DFT results

We ran DFT-r2SCAN on ZnAlAsTe [P-421m, #113] and found that its r2SCAN electronic dielectric constant is 8.32.

When Sr5As2Te2 [Cmcm] is calculated with DFT-HSE06, the calculated min. direct gap is 1.65 eV and the bandgap calculated with spin–orbit coupling (SOC) is 1.61 eV.

We ran DFT-r2SCAN on YPtNbO6 [Pna21, #33] and found that its net magnetic moment μ is 0.0 μ_B/atom.

When 2H-BaCoO3 [P63/mmc, #194] is calculated with r2SCAN+U (remark: the magnetic order is undecided), the net magnetic moment μ is 0.2 μ_B/atom.

We ran DFT-HSE06 on WTeO5 [P21, #4] and found that its calculated min. direct gap is 2.76 eV and its bandgap calculated with spin–orbit coupling (SOC) is 2.69 eV.

We ran DFT-PBEsol on the (001) surface of Sc3C2 [Fddd] and found that its surface formation energy is 1.4 J/m².

When AlHfTa5O16 [P2, #3] is calculated with DFT-r2SCAN, the net magnetic moment μ is 0.0 μ_B/atom.

We ran DFT-r2SCAN on CaTa2O6 [Pnma] and found that its energy gain upon hole self-trapping is 0.85 eV and its depth of the hole polaron level is 2.24 eV.

When RuGe20Te2 [P-3m1, #164] is calculated with r2SCANh, the formation energy per atom is 0.0 eV atom⁻¹.

We ran DFT-r2SCAN on KTi6O4N4 [P21/m, #11] and found that its bulk modulus is 128 GPa.

We ran r2SCAN+rVV10 on LiLaYTiO5Cl [P4/nmm, #129] and found that its net magnetic moment μ is 0.0 μ_B/atom.

When Na2Sr2(O2)3 [I213, #199] is calculated with DFT-r2SCAN, the cell volume per atom is 13 Å3/atom.

We ran DFT-r2SCAN on a (0 0 1)-oriented CsKCu2TeS surface [Pmmn, #59] and found that its surface formation energy is 0.1 J/m².

When InMo2O4 [P-6m2] is calculated with DFT-r2SCAN, the mass density is 5.64 g/cm3, the cohesive energy (E_coh) is 5.26 eV atom⁻¹ and the density of states at the Fermi level is 0.208 per eV per atom.

We ran r2SCAN+rVV10 on Cs2BeI4 [Pnma, #62] and found that its modulus of elasticity in shear is 7 GPa and its elastic modulus is 17 GPa.

When PrSmPt [Pnma, #62] is calculated with DFT-r2SCAN, the mass density is 9.92 g/cm3 and the density of states at the Fermi level is 0.953 per eV per atom.

We ran r2SCAN+U on Ni(NO3)2 [Pa-3, #205] (remark: the magnetic order is undecided) and found that its largest atom-resolved magnetic moment is 1.73 Bohr magnetons, its saturation magnetisation μ_0M_s is 0.23 T and its energetic preference for ferromagnetism over the lowest-lying alternative ordering is 1 meV per magnetic atom.

When Rb2Sr2Ca5 [P-3m1, #164] is calculated with r2SCAN+rVV10, the mass density is 1.92 g/cm3, the formation energy with respect to competing phases is 70 meV per atom, the cohesive energy (E_coh) is 1.78 eV atom⁻¹ and the density of states at the Fermi level is 0.80 per eV per atom.

When LaIr2Si2 [I4/mmm] is calculated with DFT-PBEsol, the bulk modulus is 163 GPa.

We ran DFT-r2SCAN on a (12-32)-oriented Pd3Se8 surface [R-3, #148] and found that its surface formation energy is 0.4 J/m².

When Zr2Ge [I4/mcm, #140] is calculated with DFT-PBEsol, the bulk modulus is 130 GPa.

We ran DFT-PBEsol on a (10-12)-oriented Zr4SnC3 surface [P63/mmc, #194] and found that its work function φ is 3.5 eV.

We ran DFT-HSE06 on AlWO4 [P21/c, #14] and found that its HSE06 bulk modulus is 269 GPa, its modulus of rigidity from HSE06 is 155 GPa and its HSE06 Young's modulus is 390 GPa.

We ran DFT-r2SCAN on AgHg2AuSiSeS4 [P21, #4] and found that its net magnetic moment μ is 0.0 μ_B/atom.

We ran RPBE on the (010) surface of NaYSiO4 [Pnma] and found that its H adsorption energy (RPBE) is 1.06 eV.

When InBrCl2 [C2/m] is calculated with DFT-HSE06, the calculated min. direct gap is 4.46 eV and the bandgap calculated with spin–orbit coupling (SOC) is 4.15 eV.

We ran DFT-r2SCAN on a (2 1 2)-oriented ZrIr2Pt surface [P4/mmm, #123] and found that its surface formation energy is 2.7 J/m².

When V12O29 [P1, #1] is calculated with DFT-r2SCAN, the cell volume per atom is 12 Å3/atom.

When the (10-10) surface of CoV3N4 [P63/mmc] is calculated with DFT-r2SCAN, the work function φ is 4.9 eV.

We ran DFT-r2SCAN on LaAlP2 [Pnma, #62] and found that its cell volume per atom is 23 Å3/atom.

We ran r2SCAN+rVV10 on perovskite BaHfS3 and found that its mass density is 5.62 g/cm3 and its cohesive energy (E_coh) is 5.79 eV atom⁻¹.

When a (0 0 1)-oriented Ti27S52 surface [C2, #5] is calculated with r2SCAN+rVV10, the surface formation energy is 0.1 J/m².